compound  symmetry  case  functional  bond distance r_Si–C (bond with the largest elongation, ε_tensile = 12.5%) [angstrom]  bond distance r_Si–C (bond with the largest elongation, ε_tensile = 15%) [angstrom]  bond distance r_Si–C (bond with the largest elongation, ε_tensile = 17.5%) [angstrom]  bond distance r_Si–C (bond with the largest elongation, ε_tensile = 20%) [angstrom]  bond distance r_Si–C (bond with the largest elongation, ε_tensile = 22.5%) [angstrom]  bond distance r_Si–C (bond with the largest elongation, ε_tensile = 25%) [angstrom]
carborundum (SiC)  F-43m  uniaxial tension along [100] superimposed on a constant hydrostatic pressure of 4 GPa, other stress components relaxed, stress and strain relative to the hydrostatic state  DFT-r2SCAN  1.931  1.945  1.961  1.978  1.996  2.015